DFT results

r²SCAN gives post-perovskite CaPtO₃ (temperature: 300) a κL along c at room temperature (r2SCAN-BTE) of 21.52 W/m-K.
r²SCAN gives chalcopyrite GaAlAs₂ (temperature: 300) a κL along c at room temperature (r2SCAN-BTE) of 39.08 W/m-K. Measurements on Al0.5Ga0.5As (alloy, F-43m) find a thermal conductivity of 11 W/(m K) (alloy).